ordered Cd0.5Zn0.5Se (Pmn2_1, #31), neutral missing Se atom (v_Se) (next to 3 Cd and 1 Zn), 32-atom host supercell, chemical potentials taken from the elemental phases by HSE06 (remark: doubtful: it includes the strain energy of another functional's geometry) => defect formation energy 2.54 eV
AuGaTe2 (I-42d), neutral O interstitial, 32-atom cell, from the pure elements by GGA-PBEsol => defect formation energy -0.96 eV
MnFeNi14 (P4/mmm, #123), neutral missing Ni atom (v_Ni) (site 1 of 5), 32-atom host supercell, chemical potentials taken from the elemental phases by SevenNet-l3i5 (machine-learned potential) => defect formation energy 1.19 eV
HfZrCS (P-3m1, #164), neutral missing Hf atom (v_Hf), 32-atom host supercell, chemical potentials taken from the elemental phases by GGA-PBEsol => defect formation energy 4.75 eV
HfAgZn14 (Amm2, #38), neutral missing Zn atom (v_Zn) (next to 14 Zn), 32-atom host supercell, chemical potentials taken from the elemental phases by LDA (remark: doubtful: it includes the strain energy of another functional's geometry) => defect formation energy 0.38 eV
ordered Sr0.5Ca0.5Ga2 (F-43m, #216), neutral Sr antisite on the Ca site (Sr_Ca), 48-atom host supercell, chemical potentials taken from the elemental phases by r2SCAN+SOC (remark: doubtful: it includes the strain energy of another functional's geometry) => defect formation energy 0.08 eV
Pt2Al (I4/mmm, #139), neutral interstitial O (O_i), 27-atom cell, Al-rich growth conditions by rMS-RPBEl (remark: doubtful: it includes the strain energy of another functional's geometry) => defect formation energy 0.96 eV
ordered Sn0.0625Ge0.75Si0.1875 (Pm, #6), neutral missing Si atom (v_Si) (site 1 of 3), 32-atom host supercell, chemical potentials taken from the elemental phases by optB88-vdW => defect formation energy 1.89 eV
Ca2Ga2Al5 (P4/mmm, #123), neutral Ga antisite on the Al site (Ga_Al) (10-fold site), 36-atom host supercell, chemical potentials taken from the elemental phases by LDA => defect formation energy -0.09 eV
Ga6AlN7 (Cm, #8), neutral interstitial N (N_i), 28-atom host supercell, chemical potentials taken from the elemental phases by r2SCAN+D3(BJ) => defect formation energy 4.59 eV
BaNi4Au8 (I4/mmm), neutral Ni interstitial, 26-atom cell, from the pure elements by r²SCAN => defect formation energy 2.33 eV
SrAu2Ga2 (P4/nmm, #129), neutral missing Au atom (v_Au) (4-fold site), 30-atom host supercell, chemical potentials taken from the elemental phases by GGA-PBEsol => defect formation energy 1.18 eV
MnFe5Co2 (I4/mmm, #139), neutral missing Mn atom (v_Mn), 32-atom host supercell, chemical potentials taken from the elemental phases by r²SCAN => defect formation energy 0.90 eV
Ba2La2ZnW2O12 (R-3, #148), neutral interstitial W (W_i), 38-atom host supercell, chemical potentials taken from the elemental phases by r2SCAN+D3(BJ) (remark: doubtful: it includes the strain energy of another functional's geometry) => defect formation energy 5.31 eV
Sr2NiGe (R3m), neutral Ni-on-Ge antisite, 28-atom cell, from the pure elements by GGA-PBEsol => defect formation energy 1.59 eV
BaPd4BiP2 (P4/mmm, #123), neutral missing Pd atom (v_Pd), 32-atom host supercell, chemical potentials taken from the elemental phases by HSE06 (remark: doubtful: it includes the strain energy of another functional's geometry) => defect formation energy 1.23 eV
Ti3Cr2C2N3 (R-3m, #166), neutral missing N atom (v_N) (next to 3 Cr and 3 Ti), 40-atom host supercell, chemical potentials taken from the elemental phases by MACE-MPA-0 (machine-learned potential) => defect formation energy 1.40 eV
CsRb2Ag3Bi2 (R-3m), neutral H interstitial, 32-atom cell, from the pure elements by HSE06 (remark: doubtful: it includes the strain energy of another functional's geometry) => defect formation energy 1.29 eV
Li2CaThTe4 (P2/m, #10), neutral missing Li atom (v_Li) (site 2 of 2), 32-atom host supercell, chemical potentials taken from the elemental phases by HSE06 (remark: doubtful: it includes the strain energy of another functional's geometry) => defect formation energy 3.04 eV
TlAu3O6 (C2/m, #12), neutral interstitial Tl (Tl_i), 30-atom host supercell, chemical potentials taken from the elemental phases by LDA (remark: doubtful: it includes the strain energy of another functional's geometry) => defect formation energy 1.41 eV
ordered LaTe0.75S0.25 (R-3m, #166), neutral missing Te atom (v_Te) (site 2 of 2), 32-atom host supercell, chemical potentials taken from the elemental phases by r2SCAN+rVV10 => defect formation energy 4.37 eV
Hf4ZnInN2 (P-6m2, #187), neutral missing Hf atom (v_Hf) (site 2 of 2), 32-atom host supercell, chemical potentials taken from the elemental phases by r2SCAN+SOC (remark: doubtful: it includes the strain energy of another functional's geometry) => defect formation energy 3.30 eV
BaCoO2 (P3_121, #152), neutral missing Co atom (v_Co), 36-atom host supercell, chemical potentials taken from the elemental phases by r2SCAN+rVV10 (remark: doubtful: it includes the strain energy of another functional's geometry) => defect formation energy 0.18 eV
LaNi6Ge4 (P-6m2), neutral N interstitial, 33-atom cell, from the pure elements by PET-MAD-S 1.6 (machine-learned potential) => defect formation energy 1.55 eV